[WC] NiIn2 in Fm-3m, +2% biaxial strain in the (001) plane: lowest zone-center optical phonon frequency (negative if imaginary) = 132.8 cm^-1